Calculated properties

crystal, space group, method, DD-r2SCANH minimum direct gap minus fundamental gap [eV]
hexagonal Rb2GeF6, P6_3mc, DD-r²SCANH with spin-orbit coupling, 0.00
tetragonal CsAgCl2, -, DD-r²SCANH with spin-orbit coupling, 0.36
ThNH, F-43m, DD-r²SCANH with spin-orbit coupling, 0.69
Mg(SO3F)2·2H2O, P-1, DD-r²SCANH, 0.00
KAuTe2, P4/mbm, DD-r²SCANH with spin-orbit coupling, 0.31
Ba2Be2HfO6, R-3m, DD-r²SCANH with spin-orbit coupling, 0.00
KMgSb, P4/nmm, DD-r²SCANH with spin-orbit coupling, 0.01
Hg3C2H2, I2_13, DD-r²SCANH with spin-orbit coupling, 0.00
Tl2TeCl6, Fm-3m, DD-r²SCANH with spin-orbit coupling, 0.27
Cs2NiPt2Se4, Fmmm, DD-r²SCANH with spin-orbit coupling, 0.00
RbIO3, R3m, DD-r²SCANH with spin-orbit coupling, 0.00
alpha-Hg3S2Cl2, I2_13, DD-r²SCANH with spin-orbit coupling, 0.02
Bi4O7, P-1, DD-r²SCANH with spin-orbit coupling, 0.14
Pb3S2I2, R-3m, DD-r²SCANH with spin-orbit coupling, 0.00
CsAuO2, I4_1/amd, DD-r²SCANH with spin-orbit coupling, 0.01
K3TaS4, Pnma, DD-r²SCANH with spin-orbit coupling, 0.00
NaNO3, C2/c, DD-r²SCANH, 0.15
WO3, P4/nmm, DD-r²SCANH with spin-orbit coupling, 0.00
Tl6SBr4, P4/mnc, DD-r²SCANH with spin-orbit coupling, 0.00
Ra(PF6)2, P-4m2, DD-r²SCANH with spin-orbit coupling, 0.00
K3PdP2I, P2_1/m, DD-r²SCANH with spin-orbit coupling, 0.05
Rb2TiSb2S6, R-3, DD-r²SCANH with spin-orbit coupling, 0.04
CsAsF6, F-43m, DD-r²SCANH with spin-orbit coupling, 0.04
LaCuMgS3, Cmcm, DD-r²SCANH with spin-orbit coupling, 0.23
NaLuSe2, R-3m, DD-r²SCANH with spin-orbit coupling, 1.26
K2PbO3, P63/mcm, DD-r²SCANH with spin-orbit coupling, 0.11
LiBaPO4, P31c, DD-r²SCANH with spin-orbit coupling, 0.00
Li3BAs2Se8, P-4, DD-r²SCANH with spin-orbit coupling, 0.00
CsNbCl6, R-3m, DD-r²SCANH with spin-orbit coupling, 0.19
Na3AlP2, Ibam, DD-r²SCANH, 0.25
Zn2VN3, Cmc21, DD-r²SCANH with spin-orbit coupling, 0.17
Li3CuI4, P-43m, DD-r²SCANH with spin-orbit coupling, 0.00